First-principles data

crystal	case	theory	remark	isotropic ⁷⁵As hyperfine coupling a [MHz]	axial ⁷⁵As hyperfine coupling b (A∥ = a + 2b) [MHz]
zincblende gallium monoarsenide	complex formed by a Ga-on-As antisite and a N-for-As substitution, charge +1, spin 1/2, about C1 symmetry, nucleus: As with 4 Ga at 2.44 to 2.47 Å, 4.16 Å from the atom with the most spin	HSE06	the isotropic part lacks core polarization; in a test radical the isotropic part was over 25% off the all-electron value	15.5	17.6